First-principles data

r2SCAN+rVV10 predicts that VHf2Se6 (space group P-31m) has an atomic volume of 24 Å^3/atom.
HSE06 hybrid DFT gives Cu substituting for Mg in MgCdS2 (space group P-4m2) (1 in 8) an a-axis lattice constant of 4.104 Å, a c of 5.636 Å, an average nearest-neighbor distance at the 4-coordinate dopant site of 2.338 Å and a change in average atomic volume of -1.290 %.
DFT (PBEsol) gives Zn substituting for Ir in L10 VIr (space group P4/mmm) (1 in 16) a density of states within about 0.4 eV of the Fermi energy of 0.974 states/eV per atom.
r2SCAN+rVV10 gives the (001) face of MgScNi (space group No. 63) (9.4 Å thin film) a density of states within about 0.2 eV of the Fermi energy of 0.802 states/eV per atom.
r2SCAN meta-GGA gives a Pt atom occupying a Pd lattice site (Pt_Pd) (next to 4 Ag, 2 Nb and 6 Pd) in NbPd₅Ag₂ (space group No. 139) (1 out of 20) an a-axis lattice constant of 4.001 Å, a c of 15.69 Å, an average nearest-neighbor distance at the 12-coordinate dopant site of 2.814 Å and a change in average atomic volume of 0.100 %.
r2SCAN meta-GGA predicts that In substituting for Sb in Pt6CuSb (space group Fm-3m) (1 in 4) (remark: doubtful) has a substitutional energy of -1.0 eV.
r2SCAN+D3(BJ)-ATM gives a Ti atom occupying an Al lattice site (Ti_Al) in ordered In₀.₈Al₀.₂Sb (space group No. 82) (1 out of 4) (remark: doubtful) a substitutional energy of 0.8 eV.
BEEF-vdW predicts that Y₂Cu₂Ga (space group No. 71) (remark: doubtful: it includes the strain energy of another functional's geometry) has a formation enthalpy of -0.4 eV per atom.
r2SCAN meta-GGA predicts that the (100) surface of AgInS2 (space group Pmn21) (4.1 Å film) has a mean nearest-neighbour (NN) spacing of 2.398 Å, a film thickness measured between the outermost atomic centers of 3.086 Å and a smallest interatomic separation of 2.374 Å.
DFT-LDA gives the (100) face of SrLa₂Sn₂ (space group No. 127) (9.0 Å thin film) (remark: doubtful: it includes the strain energy of another functional's geometry) a surface formation energy of 0.9 J m-2.
r2SCAN+D4 gives Cd substituting for Zn in SrCa2Zn2 (space group P4/mbm) (1 in 12) a density of states within about 0.4 eV of the Fermi energy of 0.724 states/eV per atom.
HSE06 hybrid DFT predicts that a neutral native Sc interstitial (Scᵢ) in Sc₈RuCu₂ (space group No. 2) (33-atom supercell, elemental reference states) (remark: doubtful: it includes the strain energy of another functional's geometry) has an energy of formation of 3.4 eV.
SevenNet-0 (machine-learned potential) gives Ta₄FeCo (space group No. 97) a lowest optical-branch frequency at the BZ center (negative for an imaginary mode) of 81.18 1/cm.
HSE06 hybrid DFT predicts that a neutral missing Se atom (v_Se) (site 2 of 2) in ordered ZnS₀.₆₂₅Se₀.₃₇₅ (space group No. 25) (32-atom supercell, elemental reference states) has an energy of formation of 3.7 eV.
HSE06 hybrid DFT predicts that the (010) face of SrO₂ (strontium peroxide) (space group No. 71) (10.9 Å thin film) has a calculated bandgap of 3.1 eV.
PET-OMat-S+D3(BJ) (machine-learned potential) gives a Ca atom occupying a Sr lattice site (Ca_Sr) in SrBi₂O₄ (space group No. 12) (1 out of 4) a substitutional energy of 0.1 eV.
MVS gives SnGeO₃ (space group No. 148) a median energy of optical transitions of 7.868 eV.
DFT (PBEsol) gives Zn₄SeTe₂S (space group No. 8) an electron effective mass m* of 0.11 mₑ.
DFT (PBEsol) predicts that Lu₄Sn₃GeO₁₄ (space group No. 166) has an electron effective mass m* of 0.31 mₑ.
DFT (PBEsol) predicts that Co substituting for Ge in Cu2ZnGeTe4 (space group I-4) (1 in 4) (remark: doubtful: the moment doesn't fit the electron count, so bands are partly filled on this k-mesh) has a total spin magnetic moment of the cell of 1.692 μ_B and a largest local spin magnetic moment μ_spin of 1.390 μ_B.
r2SCAN+rVV10 gives a neutral missing In atom (v_In) in Ni₆In₂N (space group No. 225) (supercell of 36 atoms) (remark: doubtful: the average over energy may be far from the value at the Fermi level itself, and can even change the other way) a density of states within about 0.4 eV of the Fermi energy of 0.601 states/eV per atom.
SevenNet-0 (machine-learned potential) gives Ba4In4AsP3 (space group Pm) a modulus of rigidity (Hill average) of 13.89 GPa, a Young's modulus (Voigt–Reuss–Hill average) of 36.51 GPa, a highest phonon frequency at q = 0 for the cell used in the calculation of 207.4 1/cm, a mixing energy relative to BaInP and BaInAs in the Pnma structure of 1.280 meV/atom, a Poisson's ratio (Hill) of 0.314 and an aggregate compressional wave velocity V_P of 3.175 km/s.
HSE06 hybrid DFT gives a Ge atom occupying a Si lattice site (Ge_Si) in wurtzite-stannite Cu₂HgSiSe₄ (1 out of 4) a calculated largest eigenvalue gap in the neighborhood of the Fermi level of 0.937 eV and a calculated energy gap between occupied and unoccupied states of 0.937 eV.
r2SCAN meta-GGA predicts that Cu substituting for Ni in Y3Pt2Ni (space group P4/mmm) (11.1% Cu) (remark: doubtful: the k-mesh, or the interpolation on it, may be too coarse) has an average nearest-neighbor distance at the 8-coordinate dopant site of 2.995 Å and a change in average atomic volume of 0.258 %.